r2SCAN+rVV10 predicts that rhombohedral Ge3 Ra1 (space group R-3m) (remark: with most of the surface rearranged) has a mean specific surface energy of the Wulff polyhedron of 0.57 J/m^2, a Wulff area fraction of the main facet family of 51 %, a flatness of the equilibrium crystal shape of 1, an elongation of the equilibrium crystal habit of 1.36, a Wulff crystal sphericity of 0.90 and an E_f of a 5 nm nanoparticle of -0.193 eV per atom. the study of doping limits (r2SCAN, against HSE06's band edges) gives GeSi2 (space group P-6m2) a p-type pinning level E_pin − E_VBM of -1.74 eV and an n-type doping limit (E_CBM − EF) of -0.75 eV.